GaInN2 in I-42d, V(N)
functional: r²SCAN with HSE06 band edges
remark: further charges may be stable
(2+/3+) charge transition level above the VBM: 0.22 eV
(2+/3+) charge transition level below the CBM: 1.27 eV
(+/2+) charge transition level above the VBM: 0.31 eV
(+/2+) charge transition level below the CBM: 1.19 eV
(0/+) charge transition level above the VBM: 1.49 eV
(0/+) charge transition level below the CBM: 0.01 eV

Hf7ZrO16 in P1, Al on Zr's site
functional: HSE06
(-/+) charge transition level above the VBM: 1.24 eV
(-/+) charge transition level below the CBM: 4.67 eV

ZnSiAsP in I2_12_12_1, V(Si)
functional: HSE06
remark: further charges may be stable
(+/2+) charge transition level above the VBM: 0.31 eV
(+/2+) charge transition level below the CBM: 1.50 eV
(0/+) charge transition level above the VBM: 0.49 eV
(0/+) charge transition level below the CBM: 1.32 eV
(2-/0) charge transition level above the VBM: 1.49 eV
(2-/0) charge transition level below the CBM: 0.32 eV

SrTeSe2 in Pm, N(Se), Wyckoff site 2c, atomic coordinates -0.01, 0.25, 0.65
functional: HSE06
(-/0) charge transition level above the VBM: 0.01 eV
(-/0) charge transition level below the CBM: 0.93 eV